Calculated properties

SevenNet-l3i5 (machine-learned potential) predicts that Cs2Ga2AsPO [Cm] has an isotropic shear modulus μ (Hill approximation) of 9.71 GPa, a VRH Young's modulus of 24.85 GPa, a frequency of the highest optical mode at Γ in the computed cell of 493.6 cm-1, a mixing enthalpy with respect to C2/m Cs2Ga2As2O and C2/m Cs2Ga2P2O of -4.451 meV per atom, a νH of 0.280 and a polycrystalline longitudinal elastic wave velocity vl of 2.637 km s⁻¹.
EAM (force field) predicts that Ti2Co3Cu3 [Fmmm] (remark: doubtful: it relaxed to a cell whose proportions differ from the given one's by over 8%) has an isotropic shear modulus μ (Hill approximation) of 41.65 GPa, a VRH Young's modulus of 112.0 GPa, a frequency of the highest optical mode at Γ in the computed cell of 327.7 cm-1, a mixing enthalpy with respect to Pm-3m TiCu3 and Pm-3m TiCo3 of 5.855 meV per atom, a νH of 0.344 and a polycrystalline longitudinal elastic wave velocity vl of 4.838 km s⁻¹.
MACE-MPA-0 (machine-learned potential) gives SrMg3La2 [P4/mmm] an isotropic shear modulus μ (Hill approximation) of 18.74 GPa, a VRH Young's modulus of 47.06 GPa, a C11 of 47.03 GPa, a C12 of 25.64 GPa, a C13 of 25.13 GPa and a C33 of 43.23 GPa.
MACE-MPA-0 (machine-learned potential) gives Hf4V3Fe3W2 [R-3m] an isotropic shear modulus μ (Hill approximation) of 62.35 GPa, a VRH Young's modulus of 166.6 GPa, a C11 of 255.4 GPa, a C12 of 112.0 GPa, a C13 of 130.8 GPa and a C33 of 270.2 GPa.
PET-OMat-S (machine-learned potential) gives Zr2W2C3 [R-3m] an isotropic shear modulus μ (Hill approximation) of 107.5 GPa, a VRH Young's modulus of 281.6 GPa, a C11 of 434.6 GPa, a C12 of 118.6 GPa, a C13 of 168.8 GPa and a C33 of 440.5 GPa.
PET-OMat-S (machine-learned potential) gives Ru4Ta3NbC6 [P1] an isotropic shear modulus μ (Hill approximation) of 106.1 GPa, a VRH Young's modulus of 267.8 GPa, a frequency of the highest optical mode at Γ in the computed cell of 714.2 cm-1, a mixing enthalpy with respect to C2/m Ru2Ta2C3 and C2/m Ru2Nb2C3 of -0.039 meV per atom, a νH of 0.262 and a polycrystalline longitudinal elastic wave velocity vl of 5.483 km s⁻¹.
SevenNet-l3i5 (machine-learned potential) gives CuNi5In2 [Amm2] an isotropic shear modulus μ (Hill approximation) of 37.30 GPa, a VRH Young's modulus of 102.7 GPa, a frequency of the highest optical mode at Γ in the computed cell of 239.5 cm-1, a mixing enthalpy with respect to P63/mmc Cu3In and P63/mmc Ni3In of -7.583 meV per atom, a νH of 0.377 and a polycrystalline longitudinal elastic wave velocity vl of 4.529 km s⁻¹.
PET-OMat-S (machine-learned potential) gives Fe11CoB4 [Pm] an isotropic shear modulus μ (Hill approximation) of 104.0 GPa, a VRH Young's modulus of 262.4 GPa, a frequency of the highest optical mode at Γ in the computed cell of 627.8 cm-1, a mixing enthalpy with respect to Pnma Fe3B and Pnma Co3B of -0.434 meV per atom, a νH of 0.262 and a polycrystalline longitudinal elastic wave velocity vl of 6.493 km s⁻¹.
MACE-MPA-0 (machine-learned potential) gives SrCa2ZnO4 [Cmcm] an isotropic shear modulus μ (Hill approximation) of 51.63 GPa, a VRH Young's modulus of 131.0 GPa and a νH of 0.269.
PET-MAD-S 1.6 (machine-learned potential) gives Sc3AsSe2 [C2/m] an isotropic shear modulus μ (Hill approximation) of 48.86 GPa, a VRH Young's modulus of 122.2 GPa, a νH of 0.251, a polycrystalline longitudinal elastic wave velocity vl of 5.439 km s⁻¹, an aggregate shear-wave velocity VS of 3.136 km s⁻¹ and an elastic Debye temperature θD of 378.9 K.
MACE-MPA-0 (machine-learned potential) gives ordered TiTa1.5Nb0.5Mo5 [Pmmm] an isotropic shear modulus μ (Hill approximation) of 77.41 GPa, a VRH Young's modulus of 210.3 GPa, a frequency of the highest optical mode at Γ in the computed cell of 249.6 cm-1, a mixing enthalpy with respect to I4/mmm TiTa2Mo5 and I4/mmm TiNb2Mo5 of 0.528 meV per atom, a νH of 0.358 and a polycrystalline longitudinal elastic wave velocity vl of 5.720 km s⁻¹.
PET-OMAD-S (machine-learned potential) predicts that RhPdGa [I4mm] has an isotropic shear modulus μ (Hill approximation) of 64.35 GPa, a VRH Young's modulus of 173.4 GPa, a C11 of 258.1 GPa, a C12 of 142.4 GPa, a C13 of 167.4 GPa and a C33 of 230.9 GPa.